wurtzite ZnS [P63mc], (11-20) surface, 5.7 Å film | DFT-PBEsol | electron affinity: 3.41 eV; vs experimental value: ZnS (zincblende, F-43m): electron affinity = 3.9 eV
tetrataenite (NiFe), (110) slab, 10.7 Å film | DFT-PBE | electron work function: 4.59 eV
CuO [P4₂/mmc], nitrogen atom occupying an oxygen lattice site (N_O), 1 in 16 | DFT-PBE | lattice parameter a: 2.946 Å | unit-cell parameter c: 5.141 Å | average of the 4 shortest interatomic distances from the doping site: 1.914 Å | volumetric strain based on volume per atom: -0.384 %
Bi₂Te₃ [R3̄m], lead atom occupying a bismuth lattice site (Pb_Bi), 12.5% Pb | revPBE+D3(BJ) | calculated largest energy gap near the Fermi level: 0.307 eV | calculated highest occupied to lowest unoccupied eigenvalue gap: 0.000 eV; vs experimental value: undoped Bi2Te3 (trigonal, R-3m): band gap = 0.13 eV